Simulation summary

| compound | space group | case | theory | result |
|---|---|---|---|---|
| TiPdAu6 | C2/m, no. 12 | - | DFT-r2SCAN | formation energy -0.21 eV/atom |
| Pb3Te2Br2 | C2/m, no. 12 | ε_biax = -0.75% in the (001) plane | DFT-PBEsol | onset of strong absorption (10 per μm) 1.702 eV; reflectance at 589 nm 49.11 %; refractive index at 589 nm 4.972; extinction coefficient at 589 nm 1.848; refractive index at 193 nm 1.120; extinction coefficient at 193 nm 1.179 |